compound  case  method  result
transition state for gas-phase ligand exchange between GeCl4 and AlI3 to give GeCl3I and AlClI2  singlet path  ωB97X-D3(BJ)  interatomic distance R(Ge-Cl) of the cleaving bond 2.39 Å; breaking-bond Ge-Cl MBO 0.58; interatomic distance R(Al-I) of the cleaving bond 2.56 Å; breaking-bond Al-I MBO 0.78; interatomic distance R(Ge-I) of the incipient bond 2.77 Å; BO_Mayer(Ge–I) of the forming bond 0.65
gaseous GeCl2(NH2)2⁺  doublet, cation of: diaminodichlorogermane  ωB97X-D3(BJ)  distance from central Ge to ligand Cl 2.070 Å; distance from central Ge to ligand N 1.845 Å; Cl–Ge–Cl angle 119 deg; angle subtended at Ge by Cl and N 111 deg; N–Ge–N angle 89 deg
gaseous GeCl2(NMe2)2  name: dichlorobis(dimethylamino)germane  ωB97X-D3(BJ)  distance from central Ge to ligand Cl 2.148 Å; distance from central Ge to ligand N 1.804 Å; Cl–Ge–Cl angle 106 deg; smallest chlorine–germanium–nitrogen angle 108 deg; θ_max(Cl–Ge–N) 113 deg; N–Ge–N angle 110 deg
gaseous GeCl2(CO)⁻  doublet, anion of: carbonyldichlorogermanium  ωB97X-D3(BJ)  distance from central Ge to ligand Cl 2.283 Å; distance between the germanium and carbon atoms 2.230 Å; smallest carbon–germanium–chlorine angle 92 deg; θ_max(C–Ge–Cl) 93 deg; Cl–Ge–Cl angle 99 deg
gaseous GeCl2(C2H4)  -  PBE0-D3(BJ)  central-atom-to-ligand Ge-Cl distance 2.215 Å; shortest Ge–C bond distance between the central atom and a ligand 2.720 Å; maximum Ge-C distance between the central atom and its ligands 2.878 Å; intrinsic atomic orbital partial charge on the central germanium 0.57 e; atoms-in-molecules (AIM) charge of the central Ge atom 1.11 e
the product complex of the gas-phase ligand exchange GeCl4 + AlI3 → GeCl3I + AlClI2  singlet  ωB97X-D3(BJ)  Ge–Cl distance (bond broken in the reaction) 3.65 Å; Mayer bond index of the Ge-Cl bond that the reaction cleaves 0.04; Al–I distance (bond broken in the reaction) 4.23 Å; Mayer bond index of the Al-I bond that the reaction cleaves 0.00; Ge-I internuclear distance for the bond formed in going from reactants to products 2.42 Å; Mayer bond order (MBO) of the Ge–I bond created during the reaction 1.20
gaseous GeCl(NH2)  name: amidochlorogermanium  ωB97X-D3(BJ)  distance between the germanium and chlorine atoms 2.203 Å; distance between the germanium and nitrogen atoms 1.808 Å; angle subtended at Ge by Cl and N 96 deg
the gas-phase insertion GeCl4 + SiH2 → GeCl3SiH2Cl  -  ωB97X-D3(BJ)  Ge–Cl distance in the product (broken bond) 3.54 Å; Mayer bond order between the formerly bonded Ge and Cl atoms in the product 0.00; length of the newly formed Ge–Si bond in the product 2.36 Å; Mayer bond order (MBO) of the newly formed Ge–Si bond in the product 0.85; length of the newly formed Si–Cl bond in the product 2.04 Å; Mayer bond order (MBO) of the newly formed Si–Cl bond in the product 1.18
gaseous GeCl2Br⁺  singlet, cation of: bromodichlorogermyl radical  ωB97X-D3(BJ)  distance from central Ge to ligand Cl 2.043 Å; distance between the germanium and bromine atoms 2.179 Å; angle subtended at Ge by Br and Cl 121 deg; Cl–Ge–Cl angle 118 deg
product complex for the gas-phase ligand-exchange reaction GeCl4 + AlH3 → GeHCl3 + AlH2Cl  singlet  ωB97X-D3(BJ)  Ge–Cl distance (bond broken in the reaction) 3.35 Å; Mayer bond index of the Ge-Cl bond that the reaction cleaves 0.09; Al–H distance (bond broken in the reaction) 4.03 Å; Mayer bond index of the Al-H bond that the reaction cleaves 0.00; Ge-H internuclear distance for the bond formed in going from reactants to products 1.51 Å; Mayer bond order (MBO) of the Ge–H bond created during the reaction 0.91
gaseous GeCl2(NMe3)  name: dichloro(trimethylamine)germanium  ωB97X-D3(BJ)  distance from central Ge to ligand Cl 2.236 Å; distance between the germanium and nitrogen atoms 2.175 Å; Cl–Ge–Cl angle 99 deg; angle subtended at Ge by Cl and N 92 deg
homogeneous gas reaction in which GeH4 and SiH2Cl2 swap ligands to yield GeH3Cl and SiH3Cl  -  ωB97X-D3(BJ)  distance between the newly bonded Ge and Cl atoms in the first product 2.15 Å; Mayer's bond order for the new germanium-chlorine bond in the first-listed product 1.01; Hirshfeld charge of Ge in the first product 0.33 e; new Si–H bond length in the second product 1.48 Å; Mayer bond index for the Si-H bond formed in the second product 0.95; charge on the silicon centre in the second product by Hirshfeld partitioning 0.34 e